DFT results

| Compound | Space group | Theory | Remark | Enthalpy of mixing ΔH_mix from the Fm3̄m end members Y₆SnSiC₂ and La₆SnSiC₂ [meV/atom] |
|---|---|---|---|---|
| La4Y2SnSiC2 | I4/mmm | vdW-DF3-opt1 | doubtful: the cell and its end members may not have kept one structure | 30.92 |